1. ScNbGe (scandium niobium germanide) in #129, (0 0 1) surface plane, 7.4 Å thin film: DFT (r2SCAN) mean distance to the nearest neighbour 2.797 Å, distance between the film's outermost nuclei 4.959 Å, shortest distance between two atoms 2.774 Å